As measured, NaF (Fm-3m) has a band gap of 11.6 eV (NaCl structure). According to r2SCAN0, rock-salt NaF [#225] has a calculated band gap of 10.04 eV.
At the r2SCAN+rVV10 level, W2ZrO7 [#186] shows a calculated band gap of 0.00 eV.
At the DFT-HSE06 level, Bi2CdO2F4 [I4mm] shows a calculated band gap of 2.90 eV.
At the DFT-r2SCAN level, Ge2MoO7 [#24] shows a calculated band gap of 2.97 eV.
At the GW (G0W0@HSE06) level, ordered Rb0.5K0.5S [#189] shows a calculated band gap of 4.48 eV.
At the DFT-HSE06 level, cryolite (AlNa3F6) shows a calculated band gap of 9.36 eV.
According to DFT-r2SCAN, Nb3Cu [Pm-3n] has a calculated band gap of 0.00 eV.
According to DFT-r2SCAN, TaNb4Ni4P4 [I4/m] has a calculated band gap of 0.00 eV.